First-principles data

According to DFT (PBE), the (001) surface of Al in Fm-3m (8.1 Å film) has an E_surf of 1.0 J/m2. As measured, Al (Fm-3m) has a mean surface energy of 0.98 J/m² (crystal-vapor).
According to HSE03, O'3-sodium nickel dioxide (100) (film thickness 10.0 Å) (remark: doubtful: this k-mesh is coarse for a metal) has a CBM depth below vacuum of 5.3 eV.
According to DFT (PBEsol), TiTaO4 in P21/c has a net magnetic moment μ of 0.1 μB per atom.
At the DFT (PBE) level, Pb5S4Te (010) in C2/m (film thickness 6.5 Å) shows a valence band maximum below the vacuum level of 4.5 eV.